First-principles data

[r2SCAN meta-GGA] Fe1 Ge2 Mn4 N2 V1 [I422] (remark: doubtful): density of electronic states g(E) within roughly 0.4 eV on either side of the Fermi level = 0.602 states/eV per atom, DOS spin polarization near E_F = -39.28 %, maximum spin magnetic moment on a single atom = 3.086 μB
[r2SCAN meta-GGA] cubic rhenium trioxide, N_O, 4.17% N doping (remark: doubtful): density of electronic states g(E) within roughly 0.4 eV on either side of the Fermi level = 0.227 states/eV per atom
[r²SCAN+D3(BJ)-ATM] Bi1 Pd6 Ti1 [P4/mmm]: density of electronic states g(E) within roughly 0.4 eV on either side of the Fermi level = 0.492 states/eV per atom
[DFT (PBEsol)] Au2 Ca1 Mg1 [P4/mmm], neutral V_Mg, supercell of 32 atoms: density of electronic states g(E) within roughly 0.4 eV on either side of the Fermi level = 0.400 states/eV per atom
[HSE06 hybrid DFT] orthorhombic TiNiSi [Pnma], neutral V_Si, supercell of 24 atoms: density of electronic states g(E) within roughly 0.4 eV on either side of the Fermi level = 0.380 states/eV per atom
[DFT-LDA] Al2 I2 La3 [P1̄]: density of electronic states g(E) within roughly 0.4 eV on either side of the Fermi level = 0.607 states/eV per atom
[DFT (PBEsol)] YSc2Al [P4/mmm], neutral Sc-on-Al antisite, 32-atom cell: density of electronic states g(E) within roughly 0.4 eV on either side of the Fermi level = 1.250 states/eV per atom
[OFR2] Pt5 Rh6 Ta1 [Cmmm], neutral Ta_Pt (site 2 of 3), supercell of 36 atoms: density of electronic states g(E) within roughly 0.4 eV on either side of the Fermi level = 1.052 states/eV per atom
[revTPSS] Ca1 Ge3 Rh1 [I4mm], Mg_Ca, 1 out of 5: density of electronic states g(E) within roughly 0.4 eV on either side of the Fermi level = 0.372 states/eV per atom
[HSE06 hybrid DFT] Al4 Ni1 Sc1 [P2₁/m]: density of electronic states g(E) within roughly 0.4 eV on either side of the Fermi level = 0.252 states/eV per atom
[rVV10] Nb1 S6 Te2 W3 [P3m1], Cl_S (site 2 of 6), 1 out of 18: density of electronic states g(E) within roughly 0.4 eV on either side of the Fermi level = 0.252 states/eV per atom
[DFT (PBEsol)] Cu1 Ga1 Mg3 Y3 Zn1 [P3]: density of electronic states g(E) within roughly 0.4 eV on either side of the Fermi level = 0.769 states/eV per atom
[DFT (PBEsol)] Co3 Fe1 Mn1 Ni3 [Pmmm], Li_Mn, 1 out of 4: density of electronic states g(E) within roughly 0.4 eV on either side of the Fermi level = 1.224 states/eV per atom, DOS spin polarization near E_F = -14.88 %, M_tot per cell = 39.74 μB, maximum spin magnetic moment on a single atom = 2.689 μB
[HSE06 hybrid DFT] PdTe2 [Pnma], neutral C interstitial, 24-atom cell: density of electronic states g(E) within roughly 0.4 eV on either side of the Fermi level = 0.327 states/eV per atom
[HSE06 hybrid DFT] Al11 Ca1 Rh1 [P1̄], neutral Cᵢ, supercell of 26 atoms: density of electronic states g(E) within roughly 0.4 eV on either side of the Fermi level = 0.299 states/eV per atom
[v2-sregTM] orthorhombic MnAl₆, Pt_Al (site 2 of 3), 1 out of 24: density of electronic states g(E) within roughly 0.4 eV on either side of the Fermi level = 0.388 states/eV per atom
[DFT-LDA] C2 N5 Nb6 W1 [P1], neutral N_C (next to 6 Nb), supercell of 28 atoms: density of electronic states g(E) within roughly 0.4 eV on either side of the Fermi level = 0.257 states/eV per atom
[HSE06 hybrid DFT] Fe9 La1 Y2 [R3̄m], neutral Fe_Y, supercell of 36 atoms: density of electronic states g(E) within roughly 0.4 eV on either side of the Fermi level = 0.564 states/eV per atom, DOS spin polarization near E_F = -55.24 %, M_tot per cell = 64.65 μB, maximum spin magnetic moment on a single atom = 3.149 μB
[r2SCAN meta-GGA] B2 cobalt aluminide: density of electronic states g(E) within roughly 0.4 eV on either side of the Fermi level = 0.438 states/eV per atom
[HSE12s] Ba1 Li3 Nb4 O12 [Im3̄], neutral V_Nb, supercell of 40 atoms: density of electronic states g(E) within roughly 0.4 eV on either side of the Fermi level = 0.547 states/eV per atom
[SCAN+rVV10] PtTe2 [P-3m1]: density of electronic states g(E) within roughly 0.4 eV on either side of the Fermi level = 0.359 states/eV per atom
[r2SCAN meta-GGA] Bi2 Hf6 V1 [P31m], P_Bi, 1 out of 6: density of electronic states g(E) within roughly 0.4 eV on either side of the Fermi level = 0.724 states/eV per atom
[DFT (PBEsol)] C1 Mn6 N2 [P3̄1m], Cl_N, 1 out of 6: density of electronic states g(E) within roughly 0.4 eV on either side of the Fermi level = 0.912 states/eV per atom, DOS spin polarization near E_F = 12.16 %, M_tot per cell = 32.41 μB, maximum spin magnetic moment on a single atom = 1.837 μB
[HSE03] SrMgRh2Ge2 [P4mm], neutral Rh-on-Mg antisite, 24-atom cell: density of electronic states g(E) within roughly 0.4 eV on either side of the Fermi level = 0.299 states/eV per atom